Computed values

| Crystal | Symmetry | System | Functional | Remark | Result |
|---|---|---|---|---|---|
| Ag2 Be1 O4 Sn1 | No. 82 | on the lattice of BeAg2GeO4 | v2-sregTM | - | density of states within about 0.2 eV of the Fermi level 0.276 states/eV per atom |
| Al1 Pd1 Rh1 Zr1 | No. 216 | - | DFT (r2SCAN) | - | density of states within about 0.2 eV of the Fermi level 0.639 states/eV per atom; mean Fermi velocity 4.239 10⁵ m/s; Drude plasma energy (mean over directions) 4.309 eV; resistivity times mean free path, ρλ (mean over directions) 11.48 10⁻¹⁶ Ω m² |
| Er1 Te2 Tl1 | No. 166 | - | hybrid DFT (HSE06) | not the ground state; doubtful: the run may have ended in a false, metastable or unconverged electronic or spin state | density of states within about 0.2 eV of the Fermi level 1.024 states/eV per atom; spin polarisation near the Fermi level -80.68 %; largest spin moment on one atom 2.584 μB |
| Ni5 Sn1 | No. 155 | - | mBEEF | - | density of states within about 0.2 eV of the Fermi level 1.278 states/eV per atom |
| CaPdAlGe | R3m | - | DFT-PBEsol | - | density of states within about 0.2 eV of the Fermi level 0.528 states/eV per atom; mean Fermi velocity 5.000 10⁵ m/s; shear modulus (Hill average) 35.02 GPa; Young's modulus (Hill average) 89.86 GPa; elastic constant C11 150.2 GPa; elastic constant C12 71.31 GPa |
| In1 Zn2 Zr1 | No. 119 | - | MS1 | - | density of states within about 0.2 eV of the Fermi level 0.749 states/eV per atom; mean Fermi velocity 4.562 10⁵ m/s |
| Hf1 Sn1 Ti2 | No. 63 | - | hybrid DFT (HSE06) | - | density of states within about 0.2 eV of the Fermi level 0.360 states/eV per atom |
| Pd1 Sr1 | No. 166 | - | DFT (r2SCAN) | - | density of states within about 0.2 eV of the Fermi level 0.704 states/eV per atom |
| Pt5CdP | P4/mmm | - | rSCAN | - | density of states within about 0.2 eV of the Fermi level 0.403 states/eV per atom |
| Hf3Te2 | I4/mmm | +1.5% biaxial strain in the (001) plane | HSE06+D3(BJ) | - | density of states within about 0.2 eV of the Fermi level 0.351 states/eV per atom; energy relative to the unstrained cell 8.376 meV/atom; mean in-plane stress, positive in tension 3.792 GPa |
| Ag3 Ba2 Li1 Y2 | No. 107 | - | SOGGA11 | - | density of states within about 0.2 eV of the Fermi level 0.998 states/eV per atom |
| VNbCSn | P-3m1 | - | hybrid DFT (HSE06) | - | density of states within about 0.2 eV of the Fermi level 0.409 states/eV per atom |
| P3 Si1 Ta2 | No. 115 | - | DFT (LDA) | - | density of states within about 0.2 eV of the Fermi level 0.260 states/eV per atom |
| Pt2CuZn | Pmm2 | - | rMS-RPBEl | - | density of states within about 0.2 eV of the Fermi level 0.434 states/eV per atom; mean Fermi velocity 6.081 10⁵ m/s |
| Au6 Ga1 Hf1 | No. 123 | - | DFT-PBEsol | - | density of states within about 0.2 eV of the Fermi level 0.422 states/eV per atom; shear modulus (Hill average) 15.51 GPa; Young's modulus (Hill average) 44.97 GPa; elastic constant C11 160.5 GPa; elastic constant C12 145.2 GPa; elastic constant C13 144.3 GPa |
| tetragonal Cu3AsS4 | - | +3% uniaxial strain along [100], other dimensions held | BEEF-vdW | - | density of states within about 0.2 eV of the Fermi level 0.148 states/eV per atom |